Calculated properties

rev-vdW-DF2 on r2SCAN+rVV10 geometries run on Hf2Si2O5N2 (amorphous), reaction Hf-O + NH3 → Hf-NH2 + H-O of one molecule with one Hf-O bond, at one 2.24 Å bond picked for a low transition state, with the attacked Hf bonded to 6 O, and the leaving O to 1 Si and 2 Hf at angles of 98° and 142° to the bond (remark: not checked against measurements; a learned potential made the glass; other bonds change too; the search is unsure in glasses with a metal; includes a lasting rearrangement of the glass) finished: energy of the molecule beside the bond before it reacts (relative to the free gas and the empty glass) = -0.47 eV